Calculated properties

compound; symmetry; method; atomic volume [Å^3/atom]
In6N5As; No. 157; PET-OMAD-S (machine-learned potential); 17.2